DFT results

crystal; space group; system; theory; remark; result
Zr2GeN; P63/mmc; (20-21) surface; DFT-r2SCAN; -; surface formation energy 1.56 J/m^2
A15 Nb3Pt; Pm-3n; (211) surface; r2SCAN+rVV10; -; vacuum work function 4.09 eV
V4Mo3Al; P4/mmm; -; DFT-PBEsol; -; magnetic moment 0.00 μB per atom
ordered Mg₀.₈Hg₀.₂Se; I4̄m2; -; r2SCAN+rVV10; -; cell volume per atom 26.6 Å^3/atom
Ag₂CuPS₄; Pmn2₁; -; DFT-r2SCAN; -; "G 20 GPa; elastic modulus (E) 55 GPa"
LaNi₄(AsO₃)(AsO₅)(AsO₄); P1; (1 0 1) surface; r2SCAN+U+rVV10; -; surface formation energy 0.95 J/m^2
Zr₂Al₃; Fdd2; -; RPBE; −0.95 eV and −0.60 eV on other faces; energy of hydrogen adsorption with the revised Perdew–Burke–Ernzerhof (RPBE) functional -0.93 eV
BaGa₂As₂O₇; R32; neutral O vacancy; DFT-HSE06; -; net magnetic moment of the vacancy supercell relative to the pristine supercell 0.00 μ_B
CoAs₂O₆; P3̄1m; -; r2SCAN+U; -; "volumetric mass density 5.66 g/cc; decomposition energy ΔE_d (compound minus competing phases) -58 meV/atom"
Ti₂Si(112̄0) slab; P6̄2m; -; DFT-r2SCAN; -; surface formation energy 2.40 J/m^2
hcp Tl; -; -; r2SCAN+rVV10; -; E_f 0.00 eV atom⁻¹
Mn₄FeGe₃; P6̄c2; -; DFT-r2SCAN; -; bulk elastic modulus 117 GPa